Computed values

At the PET-OMat-S (machine-learned potential) level, LuCu5 in P6/mmm shows a second-order elastic constant C44 of 40.67 GPa, a ν_VRH of 0.328, a polycrystalline longitudinal sound velocity of 4.305 km s⁻¹, a polycrystalline transverse sound velocity of 2.179 km s⁻¹ and a θ_D from the mean sound velocity of 298.3 K. According to TPSSh, Zn₃MgSTe₃ in Amm2 (uniaxial [100] strain of -2%) has a theoretical bandgap energy of 1.20 eV. At the DFT-PBEsol level, Mn₂Cd₂SSe₃ in P1 (uniaxial [001] strain of -1.2%) shows an electron effective mass of 0.21 m0. At the LAK level, intermetallic Ta₄AlGa in Cmmm shows a V/N of 17.8 Å³ per atom.